Calculated properties

ωB97X-D3(BJ) gives the transition structure for formation of SiH2(OCH3)2 and AlH2(CH3O) via gas-phase ligand exchange of SiH(OCH3)3 with AlH3 (reaction path with 2S+1 = 1) an Al···O separation in the nascent bond of 1.74 Å and a Mayer bond order of the incipient Al···O bond of 0.88.

LAK ΔSCF on r²SCAN geometries predicts that a Ti atom (bonded to 4 O at 1.75 to 2.09 Å and 2 N at 2.13 to 2.27 Å; bonded to the added O; 1.2 Å outside the electrode's outer plane) at interstitial O (2.5 Å into the monoclinic ZrO2(010) from the electrode's outer plane) in a stack of TiN(001)/m-ZrO2(010)/TiN(001) stack with 5.5 extra O atoms per nm² (remark: atoms' shifts narrowly missed their lab check; one small model of the interface; includes a wider rearrangement of the stack; atoms move off their sites) has a ΔBE (Ti 2p, same atom, with defect minus without) of 0.38 eV.

r²SCAN ΔSCF on HSE06 geometries predicts that an As atom (bonded to 1 Al at 2.33 Å and 2 Ga at 2.38 to 2.41 Å; 3.8 Å from the defect's centre; 1.1 Å into the GaAs from the interface) at an As dangling bond (backed by two Ga) (charge -1; 0.5 Å into the GaAs from the interface) in a stack of Al2O3-covered, arsenic-terminated GaAs(001) (remark: atoms' shifts narrowly missed their lab check; one small model of the interface) has a ΔBE (As 3d, same atom, with defect minus without) of -0.30 eV.

rev-vdW-DF2 gives the band of the antisymmetric deformation of CH3 bonded to Hf (2 modes per cell) at the reacting site after the step O-H* + HfCp2Me2 → O-Hf(C5H5)2Me* + CH4 on α-cristobalite SiO2(101) with 4.9 single silanols per nm² (1.6 nm² cell) (remark: such values missed their lab check in r2SCAN+rVV10; the product may have lower forms) an intensity-weighted average harmonic wavenumber of 1406 cm^-1.

HSE06 predicts that a-InGaZnO (In:Ga:Zn = 1:2:1) with one O atom replaced by F (3-fold O site, pre-defect bonds to Ga of 1.82/1.85/2.09 Å) (remark: a learned potential made the glass; not checked against measurements; one site in one model) has a Fermi level, counted upwards from the conduction band minimum, at which the ion takes two electrons and parts into a neutral O vacancy and a distant ion (charge +1) of 0.29 eV.

HSE06 gives the (Hf_Y + Zr_Y) complex in cubic yttrium(III) oxide [Ia-3] (charge +1, spin 1/2, on the Y site with 6 O at a mean 2.28 Å and the Y site with 6 O at a mean 2.28 Å, about C1 symmetry, nucleus: O with 1 Zr at 2.13 Å and 3 Y at 2.26 to 2.33 Å, 2.13 Å from the atom with the most spin) a Np↑ − Np↓ in the atom's PAW sphere of 0.017 electrons.

HSE06 predicts that interstitial N near the interface of SiO2 on Si3N4 (1.1 Å into the amorphous SiO2 from interface 2, bonded to 1 N + 1 Si at charge +1, bonded to 3 Si at charge -3) (remark: one site in one model) has a net spin magnetic moment in charge state 0 of 1 Bohr magnetons, a shortest interatomic distance from the N atom to a bonded neighbour, O, charge state 0 of 1.306 Å, an IAO charge of the N atom, charge state 0 of -0.31 e and a largest atomic Hirshfeld spin population, on N, charge state 0 of 0.55 Bohr magnetons.

optB88-vdW//rev-vdW-DF2 gives BH3(a) → BH2(a) + H(a) on Ru(0001) precovered with 1.3 hexafluoroacetylacetonato ligands/nm² (1.59 nm² cell, hfac: hexafluoroacetylacetonate) (remark: not checked against measurements) a reaction energy E_rxn, non-interacting separate adsorbates of 0.13 eV.

PBEsol at r²SCAN's lattice predicts that the (C_Al + Cl_O) complex in alpha-aluminium oxide [R-3c] (charge state 0, C1 symmetry) has an interatomic distance d_C–O from the defect C, averaged over 2 adjacent O atoms of 1.403 Å.

r²SCAN predicts that an In atom (bonded to 6 O; 3.45 Å from the defect) at an O vacancy holding two H (charge 0; as two H on metals; the missing O was bonded to 1 In and 2 Ga; nearest metals Ga at 2.1 Å, In at 2.1 Å, Ga at 2.4 Å, Ga at 3.2 Å and In at 3.7 Å) in amorphous multicomponent oxide with In, Ga and Zn cations in a mole ratio of 3:2:1 (remark: not checked against measurements; a learned potential made the glass; with the core hole its sign may differ) has an In 1s binding energy shift in the initial-state approximation, relative to the In mean in the pristine film of 0.15 eV and an In 1s BE shift (initial state only, same atom, defective minus pristine) of 0.07 eV.

r²SCAN gives an O atom (bonded to 2 In and 1 Zn; 3.96 Å from the defect) at interstitial H (charge +1; as a hydroxyl; nearest metals Ga at 2.4 Å, Ga at 2.6 Å, In at 2.8 Å, In at 3.1 Å and Zn at 3.3 Å) in low-density a-InGaZnO4 (ρ = 5.24 g/cm³) (remark: such values missed their lab check; a learned potential made the glass; includes a lasting rearrangement of the glass) a C_Q(¹⁷O) of 5.74 MHz and a quadrupolar asymmetry of 0.22.

RPBE on r²SCAN geometries gives Mn migration by the interstitial mechanism in ZrSi2 [Cmcm] (axes c < a < b) (remark: not checked against measurements) a migration barrier within the (010) plane of 3.65 eV, an upper-bound activation energy for migration in three dimensions of 5.34 eV and a transition-state solution energy of Mn, highest saddle, vs. elemental bulk Mn of 3.16 eV.

rev-vdW-DF2 gives an ordered monolayer of the thiol C18H38S (R-SH → RS* + ½ H2, R = octadecyl) on bare ZrN(100) (3.18 molecules per nm², 1 per cell) (remark: not checked against measurements) a reaction energy per molecule relative to the uncoated surface and gas-phase molecules (negative = favorable) of -3.32 eV, a SAM formation energy per area vs the unfunctionalized surface and gas-phase precursor (favorable when negative) of -10.6 eV/nm² and a work function of the unfunctionalized surface of 2.73 eV.

ωB97X-D3(BJ) predicts that the product complex of the gas-phase ligand exchange SiF3CH2CH3 + Zn(C2H5)2 → SiF2(CH2CH3)2 + Zn(C2H5)F (singlet) has a r(Si–F) of the scissile bond of 3.05 Å, a Si-F Mayer bond order (bond broken by the reaction) of 0.03, a r(Zn–C) of the scissile bond of 4.24 Å, a Zn-C Mayer bond order (bond broken by the reaction) of 0.00, a Si–C distance (bond formed in the reaction) of 1.84 Å and a Mayer bond order of the Si–C bond formed in the reaction of 1.13.

RPBE-D3//r²SCAN+rVV10 predicts that SiH(NMe2)3 adsorbed on GaN(0001), with OH on three in four of the top Ga atoms and H2O on the rest (coverage 0.95 per nm², intact) (remark: not checked against measurements; the slab has an unscreened polarization field; the surface is metastable, as it has a lower form) has an electronic adsorption energy ΔE_ads, exothermic negative of -0.60 eV.

r²SCAN+rVV10 gives the reaction Al-N + CH3OH → Al-OCH3 + H-N of one molecule with one Al-N bond in amorphous-phase AlN (at one 1.9 Å bond picked for a low transition state, with the attacked Al bonded to 4 N, and the leaving N to 5 Al at angles of 85°, 96°, 104° and 133° to the bond) (remark: this method missed its lab check on reaction energies; a learned potential made the glass; other bonds change too; the search is unsure in glasses with a metal; the attacked bond doesn't fully break) an overall reaction energy from the free gas molecule and guest-free glass to the product (negative if downhill) of 2.64 eV.

PBEsol on r²SCAN geometries gives vacancy-mediated migration of K in RuSi (ruthenium monosilicide) [Pm-3m] (Si sublattice, paired with V_Si, rich limits at the elemental references or the onset of spontaneous vacancy formation, other compounds not considered) (remark: the same calculation in r2SCAN missed its lab check; may not be converged with the cell's size; diffusion in real samples may be far faster) an activation energy for diffusion including vacancy formation in the ruthenium-rich limit of 2.17 eV and an activation energy for diffusion including vacancy formation in the silicon-rich limit of 3.09 eV.

RPBE//rev-vdW-DF2 gives the reaction 1/2 [Cu(iPr-amd)]2(g) + 3 AlH3(N(CH3)3)(g) → CuAl2(s) + AlH2(iPr-amd)(g) + 3 N(CH3)3(g) + 7/2 H2(g) (iPr-amd: N,N'-diisopropylacetamidinate) (remark: this method missed its lab check, putting depositions too far uphill) a Gibbs reaction energy at 200 °C, all gases at 1 bar each of -4.88 eV, a Gibbs reaction energy at 300 °C, all gases at 1 bar each of -5.38 eV and a Gibbs reaction energy at 400 °C, all gases at 1 bar each of -5.89 eV.

r²SCAN + T-matrix gives Cd_Si in β-silicon nitride [P63/m] (q = -2) (remark: not checked against measurements; the defect's scattering is probably a little low; a charged defect's resonance can depend on the cell's size; this method makes the pure crystal's conductivity far too high) a first (lowest) phonon-scattering resonance frequency, from phase shifts, whether sharp or broad of 2.6 THz.

HSE06-D3(BJ)//r²SCAN+rVV10 gives the reaction H2S → SH* + H* (dissociative adsorption) on clean MgO(100) (in-plane supercell area 1.41 nm²) (remark: not checked against measurements) an adsorption energy before reaction (negative if bound) of -0.49 eV and an E(product) − E(separated reactants) of -0.82 eV.

ωB97M-V//ωB97X-D3(BJ) predicts that the gas-phase ligand exchange NbCp(CO)4 + AlH3 → NbH(CO)4 + AlH2Cp (remark: not checked against measurements) has an enthalpy of reaction at 298 K of 234.3 kJ mol⁻¹, a ΔG_rxn (100 °C, 1 bar) of 215.8 kJ mol⁻¹, a ΔG_rxn (200 °C, 1 bar) of 210.4 kJ mol⁻¹, a ΔG_rxn (300 °C, 1 bar) of 204.9 kJ mol⁻¹ and a ΔG_rxn (400 °C, 1 bar) of 199.4 kJ mol⁻¹.

r²SCAN gives an Rh atom dissolved interstitially in amorphous Na2Si2O5 (-1 charge state, Fermi level at the middle of the gap, averaged over supercells using the most stable site in each) (remark: not checked against measurements; a learned potential made the glass) an insertion energy relative to bulk Rh of 3.86 eV and an insertion energy relative to an isolated Rh atom of -1.55 eV.

r²SCAN gives one He atom captured by the Si monovacancy in IrSi (iridium monosilicide) [Pnma] (He coordination: 6 Ir + 2 Si) a partial charge on helium from Bader analysis of -0.07 e and a He Bader volume of 5.2 Å³.

LAK ΔSCF on r²SCAN geometries gives an O atom (neighbours Ga at 1.87 Å (which has 4 O), Zn at 2.00 Å (4 O), Zn at 2.07 Å (4 O), Zn at 2.15 Å (4 O); 3.15 Å from the defect) at an O vacancy (charge +2; the missing O was bonded to 1 In, 1 Ga and 2 Zn; nearest metals Zn at 2.6 Å, In at 2.6 Å, Ga at 2.7 Å, Zn at 2.8 Å and Ga at 3.2 Å) in amorphous multicomponent oxide with In, Ga and Zn cations in a mole ratio of 1:1:4 (remark: not checked against measurements; a learned potential made the glass; without the cell's charged background, about 0.2 eV higher per unit of positive charge) an O 1s BE shift vs. mean O BE of the defect-free film of 0.70 eV.